Simulation summary

BaSrAl8Te14 (space group C2); r²SCAN+rVV10; cell volume per atom: 35.9 A^3/atom
Li<sub>2</sub>Yb<sub>3</sub>MgSn<sub>3</sub> (space group No. 187); DFT (r2SCAN); bulk modulus: 44 GPa
Li3Co5O8 (space group R-3m); r²SCAN+U; formation energy per atom: -1.55 eV/atom
Y3ScIn4 (space group Im-3m); DFT (PBE); rigidity modulus: 20.9 GPa; elastic modulus: 56 GPa
H2SiO (space group P21/m); r²SCAN+D4; calculated band gap: 5.50 eV
KAgHgTeSe (space group No. 36); G0W0 with spin-orbit coupling; calculated band gap: 1.87 eV
4H-BaMnO<sub>3</sub> (space group No. 194); PBEsol+DMFT at 600 K, paramagnetic; largest DMFT instantaneous on-site magnetic moment (z component): 3.15 μ_B; largest screened local moment along one axis from paramagnetic DMFT: 2.9 μ_B; paramagnetic DFT+DMFT gap: 1.8 eV
AgBiHf<sub>2</sub>O<sub>6</sub> (space group No. 146); DFT (r2SCAN); net magnetic moment μ: 0.00 Bohr magnetons per atom
CaPtGe (space group Pnma); DFT (PBE); calculated band gap: 0.00 eV
marcasite-type NaO<sub>2</sub>; DFT (PBE); formation energy per atom: -0.79 eV/atom; vs observed: NaO2 (Fm-3m): formation enthalpy -260.2 kJ/mol (298 K)
Mn<sub>2</sub>O<sub>3</sub>F (space group No. 63); r²SCAN+rVV10; calculated band gap: 0.66 eV
Gd<sub>2</sub>ScB<sub>6</sub> (space group No. 191); DFT (PBE); net magnetic moment μ: 0.00 Bohr magnetons per atom
MnMo<sub>2</sub>O<sub>7</sub> (space group No. 166); r²SCAN+U; volumetric mass density: 2.71 g/cc
BaSi(BO<sub>3</sub>)<sub>2</sub> (space group No. 167); DFT (r2SCAN); formation energy per atom: -2.88 eV/atom
Al<sub>2</sub>VO<sub>4</sub> (space group No. 74); DFT (PBE); formation energy per atom: -2.47 eV/atom
Ga5As3Te3 (space group P1); DFT (PBE); volumetric mass density: 5.26 g/cc; energy relative to competing phases: 20 meV atom⁻¹; cohesive energy E<sub>c</sub>: 2.98 eV/atom